KInBa2Br6 (space group R3) was studied in PBEsol, where its computed smallest direct gap equals 3.541 eV.
Mg2CdZn2Se5 (space group I-4m2) was studied in HSE06, where its computed smallest direct gap equals 2.571 eV.